Task: estimate the r2SCAN result for ordered Na0.5Li0.5TiS2 [P21/m] (superlattice period 2 + 2).
Answer: mean Na–neighbor distance (6 nearest neighbors) 2.756 angstrom and mean Li–neighbor distance (6 nearest neighbors) 2.653 angstrom